Simulation summary

2H-AlP, +2% biaxial strain in the (0001) plane | DSH | calculated electronic band gap 2.67 eV; vs measured: unstrained AlP (F-43m): band gap 2.45 eV (300 K)
tetragonal Br2 Cl4 Hf1 Rb2 (#87) | LDA (VWN) | calculated electronic band gap 3.64 eV
NbCr3C4 (Pm-3m) | r2SCAN | calculated electronic band gap 0.00 eV
rhombohedral ordered In0.6Al0.4As (#160), +4.5% uniaxial strain along [0001] | evGW0@r2SCAN | calculated electronic band gap 0.63 eV